Computed values

According to rev-vdW-DF2//r²SCAN+rVV10, the reaction C4H7O2* + H2O → nPrCOOH + OH* at a full inhibitor layer of butanoic acid (bound by nPrCOOH + OH* → C4H7O2* + H2O; 5.0 per nm²) on amorphous HfO2 with 6.7 OH per nm² (1.19 nm² cell) (remark: r2SCAN+rVV10 missed its lab check on layers' densities and losses; one patch of a glass that a learned potential made) has an E(separated products) − E(separated reactants) of 1.09 eV.
According to optB88-vdW//r²SCAN+rVV10, the reaction WF6 → WF5* + F* at a full inhibitor layer of acetic acid (bound by AcOH → C2H3O2* + ½ H2; 7.4 per nm²) on bare W(110) (1.48 nm² cell) (remark: not checked against measurements; from a constrained structure, not a true saddle; the inhibitors move aside, over an unknown barrier; the top may be a constrained point on the way into the layer) has an apparent activation energy relative to the separated reactants of 2.07 eV and a ΔETS, inhibited minus uninhibited surface, each at its best site of 3.72 eV.
According to optB88-vdW//r²SCAN+rVV10, an inhibitor layer of pinacolborane (bound by HBpin → BC6H12O2* + ½ H2) on bare ruthenium(0001) (lateral cell area: 1.57 nm²) (remark: r2SCAN+rVV10 missed its lab check on layers' densities and losses) has a coverage-dependent reaction energy per added molecule (0 to 0.6 molecules per nm²) of -1.14 eV.
At the r²SCAN+rVV10 level, the reaction Ru(tmm)(CO)3 → Ru(tmm)(CO)2* + CO* (Ru(tmm)(CO)3 = tricarbonyl(trimethylenemethane)ruthenium) at a full inhibitor layer of diethyl disulfide (bound by Et2S2 → 2 C2H5S*; 2.8 per nm²) on TiN (100), bare (lateral cell area: 1.78 nm²) (remark: not checked against measurements; its electronic state is in doubt) shows an activation barrier from the adsorbed state of 2.46 eV.
At the transition-state theory on optB88-vdW//r²SCAN+rVV10 level, the reaction Ru(EtCp)2 → C14H17Ru* + H* (by C-H scission; Ru(EtCp)2 = bis(ethylcyclopentadienyl)ruthenium) at a full inhibitor layer of 1-hexene (bound by BuCHCH2 → C6H11* + ½ H2; 2.7 per nm²), less one molecule per cell, on bare Cu(111) (1.48 nm² cell, gas at 10 Pa) (remark: not checked against measurements; an unconfirmed saddle; with estimated vibrations) shows an Arrhenius activation energy Ea with the adsorbed state as initial state, T = 250 °C of 1.31 eV, a decadic logarithm of the rate coefficient in s⁻¹ for reaction out of the adsorbed state at 250 °C of 1.3, a common logarithm of the rate coefficient for the reverse process (per second) at 250 °C of 5.2 and a log10 of the reactive sticking coefficient at 250 °C of -4.4.
At the ωB97M-V//r²SCAN+rVV10 level, bis(cyclopentadienyl)ruthenium adsorbed on amorphous SiO2 with 4.1 F per nm² (1.45 nm² cell) (remark: not checked against measurements; one patch of a glass that a learned potential made; the slab has a lower form) shows an energy of molecular adsorption, with negative values meaning bound of -0.68 eV.
At the optB88-vdW//r²SCAN+rVV10 level, the reaction [C6H5O]* + MoCl5 → Cl* + [C6H5O]MoCl4 at a full inhibitor layer of phenol (bound by phenol → C6H5O* + H*; 1.7 per nm²), less one molecule per cell, on a-Si3N4 with 4.3 NH2/nm² and 4.3 NH/nm² (lateral cell area: 1.16 nm²) (remark: not checked against measurements; from a constrained structure, not a true saddle; its edge-sharing tetrahedra may be unusually reactive; one patch of a glass that a learned potential made; the slab has a lower form) shows an apparent activation energy relative to the separated reactants of 0.59 eV.
At the rev-vdW-DF2//r²SCAN+rVV10 level, the reaction [C4H9S]* + ZnEt2 → Et* + [C4H9S]ZnEt* (ZnEt2 = diethylzinc) at a full inhibitor layer of butanethiol (bound by BuSH → C4H9S* + ½ H2; 5.9 per nm²), less one molecule per cell, on bare molybdenum(110) (lateral cell area: 1.54 nm²) (remark: not checked against measurements; from a constrained structure, not a true saddle; the top may be a constrained point on the way into the layer) shows an apparent activation energy relative to the separated reactants of 0.19 eV.